First-principles data

* BaSrTl$_{2}$I$_{6}$ (R3): DFT-HSE06 unit-cell edge length a 8.780 Å, c-axis lattice parameter 22.89 Å